First-principles data

crystal & case & method & remark & effective correlation energy U [eV] \\
\hline
N on O's site in amorphous In-Ga-Zn oxide (In:Ga:Zn = 4:2:3) & mean over sites & HISS & a learned potential made the glass; not checked against measurements, and a related check on crystals missed; a single hole may be bound too weakly & 0.32 \\